Simulation summary

compound	symmetry	method	result
trigonal ScGa₂AsO₆	No. 147	r2SCAN	optical permittivity ε_opt 3.91
cubic CaZn	No. 221	PBEsol	electrical resistivity at 300 K 14.8 μΩ-cm
orthorhombic SrIrGe₂	No. 63	r2SCAN	electrical resistivity at 300 K 38.4 μΩ-cm
NaLiIn2	P4/mmm	r2SCAN+rVV10	volume 22.9 Å3/atom
trigonal MgGa₂Ge₂O₈	No. 147	r2SCAN	largest principal effective mass of holes 40.06 m_0; vertical energy spacing from the valence band edge to the next band below 0.50 eV; smallest vertical gap to the next band up among states near the conduction band edge 2.40 eV; smallest separation ΔE_min to the next band for near-edge hole states 0.19 eV; energy separation between the CBM and the opposite-spin conduction band edge 0.00 eV; energy separation between the VBM and the opposite-spin valence band edge 0.00 eV
orthorhombic Li₂Nb₃Si₄	No. 38	PBEsol	calculated band gap E_g 0.00 eV
rhombohedral TlLaCd₂Se₄	No. 166	r2SCAN+rVV10	volume 30.2 Å3/atom
cubic KSrCeNbO₆	No. 216	r2SCAN+rVV10	volume 14.8 Å3/atom